Simulation summary

With rev-vdW-DF2, we obtain for cod adsorbed on Ir(111) (cod: 1,5-cyclooctadiene) a shortest C-Ir distance (adsorbate C, surface Ir) of 2.16 Å and a maximum C–C bond distance in the adsorbate of 1.53 Å.
Calculations on CH3CHCHC(CH3)O adsorbed on the Al/Ir termination of IrAl(110) with rev-vdW-DF2 yield a shortest C-Ir distance (adsorbate C, surface Ir) of 2.19 Å, a shortest O-Al distance (adsorbate O, surface Al) of 1.82 Å, a maximum C–C bond distance in the adsorbate of 1.52 Å and a d(C–O) in the adsorbate of 1.36 Å.